## gaseous SbCl3(NH3), name: amminetrichloroantimony
ωB97X-D3(BJ) results
shortest center-to-ligand Sb-Cl distance: 2.339 Å
max. central atom-ligand distance d(Sb-Cl): 2.365 Å
R_Sb–N: 2.667 Å
smallest Cl–Sb–Cl bond angle: 93 deg
widest angle at antimony between two Sb–Cl bonds: 98 deg
minimum Cl-Sb-N angle: 77 deg

## gaseous SbCl3(py), py: pyridine
PBE0-D3(BJ) results
closest Sb-Cl separation between the central atom and its ligands: 2.351 Å
maximum Sb-Cl distance between the central atom and its ligands: 2.389 Å
Sb-L bond length (L bound through N): 2.638 Å
intrinsic atomic orbital (IAO) charge of the central Sb atom: 1.07 e
net Bader charge on the Sb center: 1.64 e